First-principles data

According to learned potential, on a structure that it relaxed and DFT didn't, the (111) facet of Fe3NiSi (P213, no. 198) has a MLIP adsorption energy of C (MLIP-relaxed structure, no DFT relaxation) of 1.90 eV, a MLIP adsorption energy of O (MLIP-relaxed structure, no DFT relaxation) of -1.38 eV and a ΔΔE_ads(C − O) with both relaxation and energies from a machine-learning interatomic potential and no DFT relaxation of 3.29 eV. According to learned potential, on a structure that it relaxed and DFT didn't, the (0001) surface of Sr2Pd7 (R-3m) (slab: large) has a MLIP adsorption energy of C (MLIP-relaxed structure, no DFT relaxation) of 2.26 eV, a MLIP adsorption energy of O (MLIP-relaxed structure, no DFT relaxation) of 0.72 eV and a ΔΔE_ads(C − O) with both relaxation and energies from a machine-learning interatomic potential and no DFT relaxation of 1.544 eV. According to learned potential, on a structure that it relaxed and DFT didn't, the (210) facet of CrCoSi (Pnma, no. 62) (slab: large) has a MLIP adsorption energy of C (MLIP-relaxed structure, no DFT relaxation) of 1.94 eV, a MLIP adsorption energy of O (MLIP-relaxed structure, no DFT relaxation) of -1.05 eV and a ΔΔE_ads(C − O) with both relaxation and energies from a machine-learning interatomic potential and no DFT relaxation of 2.991 eV.